Computed values

[HSE06 hybrid DFT] O vacancy near the interface in HfO2/SiO2/Si(110), 1.0 Å into the amorphous SiO2 from interface 2, the first interface of SiO2 with HfO2, at a site bonded to 2 Hf + 1 Si (remark: one site in one model; one charge is only metastable; this method missed its lab check; includes rebonding): unrelaxed charge transition level (+1 → 0, initial-state geometry) with respect to the valence band top of Si = 1.33 eV, relaxation energy after the vertical transition from charge +1 to 0 = 1.70 eV, offset ΔQ of the potential energy minima in the configuration coordinate diagram, +1/0 = 10.6 amu^½ Å
[HSE06 hybrid DFT] interstitial H near the SiO2/Si(111) interface, 2.0 Å into the amorphous SiO2 from interface 2, bonded to 1 O at charge +1, bonded to 1 H at charge -1 (remark: one site in one model; the defect moves or rebonds away from this site; this method missed its lab check): unrelaxed charge transition level (-1 → 0, initial-state geometry) with respect to the valence band top of Si = 0.51 eV, relaxation energy after the vertical transition from charge -1 to 0 = 0.50 eV, offset ΔQ of the potential energy minima in the configuration coordinate diagram, 0/-1 = 3.2 amu^½ Å
[HSE06 hybrid DFT] interstitial H near the Si4O5N2/Si(001) interface, 0.4 Å into the Si from interface 2, bonded to 1 Si at charge +1, bonded to 1 Si at charge -1 (remark: one site in one model; this method missed its lab check; includes rebonding): unrelaxed charge transition level (0 → +1, initial-state geometry) with respect to the valence band top of Si = 0.09 eV, relaxation energy after the vertical transition from charge 0 to +1 = 0.79 eV, offset ΔQ of the potential energy minima in the configuration coordinate diagram, +1/0 = 11.9 amu^½ Å
[HSE06 hybrid DFT] interstitial H near the interface of Si3N4 on Si(001), 7.2 Å into the Si from interface 1, bonded to 2 Si at charge +1, bonded to 1 Si at charge -1 (remark: one site in one model; a metastable level; this method missed its lab check): unrelaxed charge transition level (+1 → 0, initial-state geometry) with respect to the valence band top of Si = 1.04 eV, relaxation energy after the vertical transition from charge +1 to 0 = 0.10 eV, unrelaxed charge transition level (0 → +1, initial-state geometry) with respect to the valence band top of Si = 0.84 eV, relaxation energy after the vertical transition from charge 0 to +1 = 0.10 eV, offset ΔQ of the potential energy minima in the configuration coordinate diagram, +1/0 = 1.0 amu^½ Å
[HSE06 hybrid DFT] oxygen vacancy near the HfO2/Si(001) interface, 3.8 Å into the amorphous HfO2 from interface 1, the upper (001) face of Si against HfO2, at a site bonded to 4 Hf (remark: one site in one model; one charge is only metastable; not converged with the cell's size; a lower structure may be missing; this method missed its lab check; includes rebonding): unrelaxed charge transition level (+1 → +2, initial-state geometry) with respect to the valence band top of Si = 0.57 eV, relaxation energy after the vertical transition from charge +1 to +2 = 1.45 eV, offset ΔQ of the potential energy minima in the configuration coordinate diagram, +2/+1 = 6.0 amu^½ Å